the reaction Ru(EtCp)2(g) + 5/6 [AlH(CH3)2]3(g) → RuAl(s) + 3/2 AlH2(CH3)(g) + 2 cyclo[C(CHCH3)CHCHCHCH](g) + 7/4 C2H4(g) + 5/2 H2(g) was studied in RPBE//rev-vdW-DF2 (remark: this method missed its lab check, putting depositions too far uphill), where its ΔE_elec of reaction equals 4.61 eV, its reaction free energy at 200 °C with each gas at 1 bar equals -0.18 eV, its reaction free energy at 300 °C with each gas at 1 bar equals -1.02 eV and its reaction free energy at 400 °C with each gas at 1 bar equals -1.86 eV.
Within RPBE//rev-vdW-DF2, the reaction Co(EtCp)2(g) + 14 H2O2(g) → Co(s) + 14 CO2(g) + 23 H2(g) (remark: this method missed its lab check, putting depositions too far uphill) is found to have a ΔE_elec of reaction of -37.18 eV, a reaction free energy at 200 °C with each gas at 1 bar of -53.76 eV, a reaction free energy at 300 °C with each gas at 1 bar of -56.31 eV and a reaction free energy at 400 °C with each gas at 1 bar of -58.89 eV.
the reaction MoOCl4(g) + Si2Cl6(g) + 6 H2(g) → MoSi2(s) + 10 HCl(g) + H2O(g) was studied in r2SCAN+rVV10//rev-vdW-DF2 (remark: this method missed its lab check, putting depositions too far uphill), where its ΔE_elec of reaction equals 3.76 eV, its reaction free energy at 200 °C with each gas at 1 bar equals 1.71 eV, its reaction free energy at 300 °C with each gas at 1 bar equals 1.25 eV and its reaction free energy at 400 °C with each gas at 1 bar equals 0.80 eV.
Within r2SCAN+rVV10//rev-vdW-DF2, the reaction Cu(hfac)(vtms)(g) + 5/2 H2(g) + 4 O2(g) → Cu(s) + vtms(g) + 5 CO2(g) + 6 HF(g) (hfac: hexafluoroacetylacetonate, vtms: vinyltrimethylsilane, SiC5H12) (remark: this method missed its lab check, putting depositions too far uphill) is found to have a ΔE_elec of reaction of -18.81 eV, a reaction free energy at 200 °C with each gas at 1 bar of -21.91 eV, a reaction free energy at 300 °C with each gas at 1 bar of -22.61 eV and a reaction free energy at 400 °C with each gas at 1 bar of -23.31 eV.